Calculated properties

PBEsol run on MnZn11Ga in Cm finished: ΔEf = 0.05 eV/atom
LDA run on CuAg3Zn2Si2S8 in C2 (remark: doubtful: it includes the strain energy of another functional's geometry) finished: ΔEf = -0.57 eV/atom
MACE-MPA-0 (machine-learned potential) run on LaPtGa2 in Cmcm finished: ΔEf = -0.93 eV/atom
LDA run on Be3MgGe4P8 in C2 finished: ΔEf = -0.26 eV/atom
SG4 run on MoZr2B6 in P6/mmm (remark: doubtful: it includes the strain energy of another functional's geometry) finished: ΔEf = -0.84 eV/atom
PBEsol run on FePt2Au in P4/mmm finished: ΔEf = -0.11 eV/atom
WC run on ZnAgMgSr in R3m (remark: doubtful: it includes the strain energy of another functional's geometry) finished: ΔEf = -0.20 eV/atom
PBEsol run on Pd5AgSn3 in P63/mcm finished: ΔEf = -0.49 eV/atom
LDA run on zirconium molybdate in P-3m1 (remark: doubtful: it includes the strain energy of another functional's geometry) finished: ΔEf = -2.60 eV/atom
rVV10 run on ordered ZrS1.5Se0.5 in Pmn21, ultrathin sheet, 1-layer finished: ΔEf = -1.51 eV/atom
r²SCAN run on zinc silicon arsenide in Ama2 finished: ΔEf = -0.22 eV/atom; vs measured: ZnSiAs2 (I-42d): formation enthalpy = -92.9 kJ/mol, or -0.241 eV/atom
MS1 run on SnZnTi2 in I4/mmm (remark: doubtful: it includes the strain energy of another functional's geometry) finished: ΔEf = -0.39 eV/atom
r²SCAN run on LaIrGa3 in I4mm finished: ΔEf = -0.76 eV/atom
r²SCAN run on Hf3PtAl3Ge2 in P-62m finished: ΔEf = -0.70 eV/atom
PET-OMat-S (machine-learned potential) run on ordered Hf0.8Zr0.2S0.2Te1.8 in Cm, ultrathin sheet, 1-layer (remark: doubtful: it includes the strain energy of another functional's geometry) finished: ΔEf = -0.91 eV/atom
MACE-MPA-0 (machine-learned potential) run on CoFePI in Pmm2 (remark: doubtful: it includes the strain energy of another functional's geometry) finished: ΔEf = 0.06 eV/atom
mBEEF run on ScRhPtSn in I-4m2 (remark: doubtful: it includes the strain energy of another functional's geometry) finished: ΔEf = -0.99 eV/atom
MACE-MPA-0 (machine-learned potential) run on Sn2Ni in Pnma finished: ΔEf = -0.15 eV/atom
BLYP run on PdRuGeSi in Pmn21 (remark: doubtful: it includes the strain energy of another functional's geometry) finished: ΔEf = -0.21 eV/atom
r2SCAN+D3(BJ)-ATM run on potassium silver carbonate in Ibca finished: ΔEf = -1.46 eV/atom
PET-OMAD-S (machine-learned potential) run on GaAg2Sr2 in C2/c finished: ΔEf = -0.31 eV/atom
HSE06 run on Pd7W in I4/mmm finished: ΔEf = -0.12 eV/atom
r²SCAN run on Au4Ta2Nb3Zr in Amm2 finished: ΔEf = -0.23 eV/atom
OFR2 run on ordered NpAs0.75P0.25 in Im-3m (remark: doubtful: it includes the strain energy of another functional's geometry) finished: ΔEf = -0.53 eV/atom